{"formula": "gaseous InMe2I", "case": "name: iododimethylindium", "xc": "ωB97M-V//ωB97X-D3(BJ)", "remark": "not checked against measurements", "VIE [eV]": 8.92, "AIE [eV]": 8.45, "EA (adiabatic) [eV]": 0.98}
{"formula": "gaseous LaCl3(OH2)", "case": "name: aquatrichlorolanthanum", "xc": "r2SCAN-D4//ωB97X-D3(BJ)", "remark": "not checked against measurements", "VIE [eV]": 10.02, "AIE [eV]": 9.55, "vertical EA [eV]": 0.71, "EA (adiabatic) [eV]": 1.00, "vertical detachment energy of the anion [eV]": 1.44}
{"formula": "gaseous GeMe2(OH)2", "case": "name: dihydroxydimethylgermane", "xc": "CCSD(T)//ωB97X-D3(BJ)", "remark": "not checked against measurements", "VIE [eV]": 10.64, "AIE [eV]": 9.65}
{"formula": "gaseous OsOCl3", "case": "name: trichlorooxoosmium", "xc": "ωB97M-V//ωB97X-D3(BJ)", "remark": "not checked against measurements", "VIE [eV]": 9.67, "AIE [eV]": 9.43, "vertical EA [eV]": 3.10, "EA (adiabatic) [eV]": 3.44, "vertical detachment energy of the anion [eV]": 3.58}
{"formula": "gaseous PH2F", "case": "name: fluorophosphine", "xc": "r2SCAN-D4//ωB97X-D3(BJ)", "remark": "this method's mean absolute error is over its lab check's limit", "VIE [eV]": 10.43}
{"formula": "gaseous CClI3", "case": "name: chlorotriiodomethane", "xc": "CCSD(T)//ωB97X-D3(BJ)", "VIE [eV]": 9.10}
{"formula": "gaseous IrCl3(NH2)", "case": "name: amidotrichloroiridium", "xc": "PBE0-D3(BJ)//ωB97X-D3(BJ)", "remark": "not checked against measurements", "VIE [eV]": 9.50, "AIE [eV]": 8.91, "vertical EA [eV]": 3.25}
{"formula": "gaseous CHFBr", "case": "name: bromofluoromethyl radical", "xc": "B2GP-PLYP-D3(BJ)//ωB97X-D3(BJ)", "remark": "not checked against measurements", "VIE [eV]": 9.03, "vertical EA [eV]": 0.14, "EA (adiabatic) [eV]": 1.28, "vertical detachment energy of the anion [eV]": 2.49}